rhodium aluminide in Pm3̄m, 0.2 at.% excess Rh by r2SCAN + transition-state theory with r2SCAN vibrations (remark: this method missed its lab check on diffusion in compounds; a lower path may exist) → Arrhenius activation energy at 300 °C of the net-transport (not tracer) diffusivity of whole formula units 3.13 eV, log10 of the net-transport (not tracer) diffusivity of whole formula units in cm²/s at 100 °C -44.8, log10 of the net-transport (not tracer) diffusivity of whole formula units in cm²/s at 300 °C -30.0, log10 of the net-transport (not tracer) diffusivity of whole formula units in cm²/s at 400 °C -25.9, prefactor of the net-transport (not tracer) diffusivity of whole formula units 0.003 cm²/s, activation volume of the net-transport (not tracer) diffusivity of whole formula units -0.36 atomic volumes
Cu-Al compound CuAl in C2/m, 0.2 at.% excess Al, cell with β = 125° by r2SCAN + transition-state theory with r2SCAN vibrations (remark: this method missed its lab check on diffusion in compounds; leaves out a mechanism that could be faster; a lower path may exist) → Arrhenius activation energy at 300 °C of the net-transport (not tracer) diffusivity of whole formula units (along c) 1.88 eV, log10 of the net-transport (not tracer) diffusivity of whole formula units in cm²/s at 100 °C (along c) -26.2, log10 of the net-transport (not tracer) diffusivity of whole formula units in cm²/s at 300 °C (along c) -17.5, log10 of the net-transport (not tracer) diffusivity of whole formula units in cm²/s at 400 °C (along c) -15.1, prefactor of the net-transport (not tracer) diffusivity of whole formula units (along c) 0.1 cm²/s, activation volume of the net-transport (not tracer) diffusivity of whole formula units (along c) -0.22 atomic volumes
Al-Lu compound Al₂Lu in Fd3̄m, 0.2 at.% excess Al by RPBE + transition-state theory with r2SCAN vibrations (remark: the same calculation in r2SCAN missed its lab check on diffusion in compounds; a lower path may exist) → Arrhenius activation energy at 300 °C of the net-transport (not tracer) diffusivity of whole formula units 2.47 eV, log10 of the net-transport (not tracer) diffusivity of whole formula units in cm²/s at 100 °C -32.7, log10 of the net-transport (not tracer) diffusivity of whole formula units in cm²/s at 300 °C -22.7, log10 of the net-transport (not tracer) diffusivity of whole formula units in cm²/s at 400 °C -19.3
Al-Ni compound Al₃Ni in Pnma, 0.2 at.% excess Al by RPBE + transition-state theory with r2SCAN vibrations (remark: the same calculation in r2SCAN missed its lab check on diffusion in compounds; leaves out a mechanism that could be faster; a lower path may exist) → Arrhenius activation energy at 300 °C of the net-transport (not tracer) diffusivity of whole formula units (along b) 2.05 eV, log10 of the net-transport (not tracer) diffusivity of whole formula units in cm²/s at 100 °C (along b) -29.7, log10 of the net-transport (not tracer) diffusivity of whole formula units in cm²/s at 300 °C (along b) -20.1, log10 of the net-transport (not tracer) diffusivity of whole formula units in cm²/s at 400 °C (along b) -17.3
lutetium monosilicide in Cmcm, 0.2 at.% excess Lu by r2SCAN + transition-state theory with r2SCAN vibrations (remark: this method missed its lab check on diffusion in compounds; a lower path may exist) → Arrhenius activation energy at 300 °C of the net-transport (not tracer) diffusivity of whole formula units (along b) 4.70 eV, log10 of the net-transport (not tracer) diffusivity of whole formula units in cm²/s at 100 °C (along b) -64.1, log10 of the net-transport (not tracer) diffusivity of whole formula units in cm²/s at 300 °C (along b) -41.9, log10 of the net-transport (not tracer) diffusivity of whole formula units in cm²/s at 400 °C (along b) -35.7, prefactor of the net-transport (not tracer) diffusivity of whole formula units (along b) 0.3 cm²/s, activation volume of the net-transport (not tracer) diffusivity of whole formula units (along b) 1.45 atomic volumes
dihafnium silicide in I4/mcm, stoichiometric crystal by RPBE + transition-state theory with r2SCAN vibrations (remark: the same calculation in r2SCAN missed its lab check on diffusion in compounds; a lower path may exist) → Arrhenius activation energy at 300 °C of the net-transport (not tracer) diffusivity of whole formula units (in the basal plane) 5.86 eV, log10 of the net-transport (not tracer) diffusivity of whole formula units in cm²/s at 100 °C (in the basal plane) -78.0, log10 of the net-transport (not tracer) diffusivity of whole formula units in cm²/s at 300 °C (in the basal plane) -50.4, log10 of the net-transport (not tracer) diffusivity of whole formula units in cm²/s at 400 °C (in the basal plane) -42.7
palladium monosilicide in Pnma, 0.2 at.% excess Pd by RPBE + transition-state theory with r2SCAN vibrations (remark: the same calculation in r2SCAN missed its lab check on diffusion in compounds; a lower path may exist) → Arrhenius activation energy at 300 °C of the net-transport (not tracer) diffusivity of whole formula units (along b) 0.79 eV, log10 of the net-transport (not tracer) diffusivity of whole formula units in cm²/s at 100 °C (along b) -17.3, log10 of the net-transport (not tracer) diffusivity of whole formula units in cm²/s at 300 °C (along b) -13.5, log10 of the net-transport (not tracer) diffusivity of whole formula units in cm²/s at 400 °C (along b) -12.5
Ni-Al compound Ni₂Al₃ in P3̄m1, 0.2 at.% excess Al by RPBE + transition-state theory with r2SCAN vibrations (remark: the same calculation in r2SCAN missed its lab check on diffusion in compounds; leaves out a mechanism that could be faster; a lower path may exist) → Arrhenius activation energy at 300 °C of the net-transport (not tracer) diffusivity of whole formula units (in the basal plane) 2.68 eV, log10 of the net-transport (not tracer) diffusivity of whole formula units in cm²/s at 100 °C (in the basal plane) -38.9, log10 of the net-transport (not tracer) diffusivity of whole formula units in cm²/s at 300 °C (in the basal plane) -26.5, log10 of the net-transport (not tracer) diffusivity of whole formula units in cm²/s at 400 °C (in the basal plane) -22.9